Calculated properties

Task: estimate the HSE06 ΔSCF on r2SCAN+rVV10 geometries result for a C atom (in C6H16NSi; bonded to H, 2 C and N; one of 2 alike) of reacted SiH3(NiPr2) (split into C6H16NSi (on Ga and O) and H (on Zn)) on bare a-InGaZnO4 (adsorbate coverage of 0.86 per nm²) (remark: not checked against measurements; one small patch, and a learned potential made the glass; other products may be lower).
Answer: core-level C 1s binding-energy shift (relative to C bonded to H, N and 2 C in gaseous SiH3(NiPr2)) 0.81 eV

Q: What does r2SCAN+rVV10 give for an inhibitor layer of (dimethylamino)trimethylsilane (bound by SiMe3(NMe2) → SiC3H9* + C2H6N*, opening a bond of the surface) on dried amorphous SiO2 surface exposing strained Si sites (free OH density 1.4 nm⁻²) (A = 1.45 nm² per cell) (remark: this method missed its lab check on layers' densities and losses; one more molecule would fit; one patch of a glass that a learned potential made; the slab has a lower form)?
A: The ΔE_rxn per added molecule, 0 → 0.7 nm⁻² is -3.64 eV and the ΔE_rxn per added molecule, 0.7 → 1.4 nm⁻² is -1.67 eV.